free-standing (111) slab of polar orthorhombic (Pca21) HfO₂ with 8 cation layers, c-axis polarization, 4 H₂O added to each side of the slab, in-plane cell area 45 Å² by r²SCAN+rVV10 (remark: not checked against measurements) => out-of-plane distance between metal-ion layers 7 and 8, numbered from the positively poled face 2.954 Å
free-standing (011) slab of polar orthorhombic (Pca21) ZrO₂ with 8 cation layers, polar axis [001], positive face: F⁻ added, negative face: O → F, 2 each per 38 Å² by r²SCAN+rVV10 (remark: not checked against measurements; it may have no barrier to the lower form; only metastable) => out-of-plane distance between metal-ion layers 7 and 8, numbered from the positively poled face 1.733 Å